Computed values

According to PBE+D3(BJ), the (110) surface of In2Si2O7 (space group C2/m) (15.4 Å film) has a CBM depth below vacuum of 5.26 eV.

According to PBEsol, the (10-10) wurtzite carborundum surface (5.3 Å thick hydrogen-passivated film) has a CBM depth below vacuum of 1.78 eV.

At the LDA level, the (100) surface of InGaAlAs3 (space group Imm2) (6.2 Å film) shows a CBM depth below vacuum of 4.94 eV.

At the HSE06@PBE level, an atomically thin sheet of 4H-tin(IV) sulfide (5-layer stack) (remark: doubtful) shows a CBM depth below vacuum of 5.13 eV. Experiment gives SnS2 (P-3m1) an electron affinity of 4.16 eV (single crystal, 300 K, slight surface contamination, possible band bending, XPS and IPES).